Calculated properties

Compound, System, Functional, Remark, Energy above the polar Pca2_1 film [meV per formula unit]
polar orthorhombic (Pca21) ZrO2 with Lu on 6.25% of the cation sites and compensating vacancies on 1.56% of the O sites, "clamped to the polar phase's (001) plane at +2% biaxial strain, in its own lowest orientation, one quasi-random Zr30Lu2O63 cell", LDA, not checked against measurements, -12.7
antipolar Pbca phase of HfO2 with 3.12% of anion sites occupied by N and 1.56% of O sites left vacant for charge compensation, "clamped to the polar phase's (111) plane at 0% biaxial strain, in its own lowest orientation, Hf32O61N2 cell", r²SCAN, not checked against measurements, -12.9
"vacancy-compensated Ca-doped HfO2 (monoclinic, P21/c) with 6.25% Ca on cation sites and 3.12% vacancies on O sites", "clamped to the polar phase's (001) plane at 0% biaxial strain, in its own lowest orientation, one quasi-random Hf30Ca2O62 cell", GGA-PBEsol, not checked against measurements, -32.9
polar orthorhombic ZrO2 with Sn substituting for 6.25% of the cations, "clamped to the polar phase's (001) plane at 0% biaxial strain, in its own lowest orientation, one quasi-random Zr30Sn2O64 cell", r²SCAN, not checked against measurements, 0.0